sinoite (Si2N2O), interstitial B diffusion, path: the lowest for long-range travel along one line, charge +3
functional: DFT-HSE06
remark: a rival form or path lies close; not checked against measurements
ΔVm (> 0 if the migration barrier rises under compression): -2.1 Å^3
rate of change of the diffusion barrier with equibiaxial tensile strain in the (001) plane: -101 meV/%
slope of the hopping barrier versus tensile strain for uniaxial loading along [100]: -142 meV/%

rutile GeO2 [P42/mnm], Ta migration by the interstitial mechanism, path: the lowest for long-range travel along one line, charge +3
functional: DD-r2SCAN
remark: a rival form or path lies close; not checked against measurements
ΔVm (> 0 if the migration barrier rises under compression): -3.6 Å^3
rate of change of the diffusion barrier with equibiaxial tensile strain in the (001) plane: 55 meV/%
minimum strain derivative of the migration barrier over orientations, uniaxial stress along [100] (tensile strain positive): -50 meV/%
maximum strain derivative of the migration barrier over orientations, uniaxial stress along [100] (tensile strain positive): 79 meV/%

cubic Sc2O3, diffusion of the F_O-Vac_O complex, path: the lowest for long-range travel, charge +1
functional: DFT-r2SCAN
remark: a rival form or path lies close; not checked against measurements
ΔVm (> 0 if the migration barrier rises under compression): 2.3 Å^3
minimum ∂Em/∂ε_biax over orientations, (001) plane, tensile strain positive: -110 meV/%
maximum ∂Em/∂ε_biax over orientations, (001) plane, tensile strain positive: 75 meV/%
minimum strain derivative of the migration barrier over orientations, uniaxial stress along [110] (tensile strain positive): -51 meV/%
maximum strain derivative of the migration barrier over orientations, uniaxial stress along [110] (tensile strain positive): 46 meV/%

alpha-BeO, diffusion of the Ni_Be-Vac_Be complex, path: the lowest for long-range travel within one plane, charge -2
functional: DFT-HSE06
remark: a rival form or path lies close; not checked against measurements
ΔVm (> 0 if the migration barrier rises under compression): 1.5 Å^3

GaP, interstitial Ge diffusion, path: the lowest for long-range travel, charge 0
functional: DFT-HSE06
remark: a rival form or path lies close; not checked against measurements
ΔVm (> 0 if the migration barrier rises under compression): 0.3 Å^3
minimum ∂Em/∂ε_biax over orientations, (001) plane, tensile strain positive: -37 meV/%
maximum ∂Em/∂ε_biax over orientations, (001) plane, tensile strain positive: 59 meV/%
minimum strain derivative of the migration barrier over orientations, uniaxial stress along [110] (tensile strain positive): -90 meV/%
maximum strain derivative of the migration barrier over orientations, uniaxial stress along [110] (tensile strain positive): 54 meV/%

fluorite CaF2, diffusion of the Cd_Ca-Vac_Ca complex, path: the lowest for long-range travel, charge -2
functional: DFT-r2SCAN
remark: a rival form or path lies close; not checked against measurements
ΔVm (> 0 if the migration barrier rises under compression): 10.5 Å^3
minimum ∂Em/∂ε_biax over orientations, (001) plane, tensile strain positive: -163 meV/%
maximum ∂Em/∂ε_biax over orientations, (001) plane, tensile strain positive: 17 meV/%
minimum strain derivative of the migration barrier over orientations, uniaxial stress along [110] (tensile strain positive): -59 meV/%
maximum strain derivative of the migration barrier over orientations, uniaxial stress along [110] (tensile strain positive): 68 meV/%

Ag, diffusion of the Sn_Ag-Vac_Ag complex, path: the lowest for long-range travel
functional: DFT-PBEsol
remark: a rival form or path lies close; this method missed its lab check
ΔVm (> 0 if the migration barrier rises under compression): 2.9 Å^3
minimum ∂Em/∂ε_biax over orientations, (111) plane, tensile strain positive: -29 meV/%
maximum ∂Em/∂ε_biax over orientations, (111) plane, tensile strain positive: -20 meV/%
minimum strain derivative of the migration barrier over orientations, uniaxial stress along [100] (tensile strain positive): -59 meV/%
maximum strain derivative of the migration barrier over orientations, uniaxial stress along [100] (tensile strain positive): 25 meV/%

B1 ZrN, diffusion of the Sn_Zr-Vac_Zr complex, path: the lowest for long-range travel
functional: DFT-r2SCAN
remark: a rival form or path lies close; not checked against measurements
ΔVm (> 0 if the migration barrier rises under compression): 11.3 Å^3
minimum ∂Em/∂ε_biax over orientations, (001) plane, tensile strain positive: -327 meV/%
maximum ∂Em/∂ε_biax over orientations, (001) plane, tensile strain positive: -275 meV/%
minimum strain derivative of the migration barrier over orientations, uniaxial stress along [100] (tensile strain positive): -135 meV/%
maximum strain derivative of the migration barrier over orientations, uniaxial stress along [100] (tensile strain positive): -92 meV/%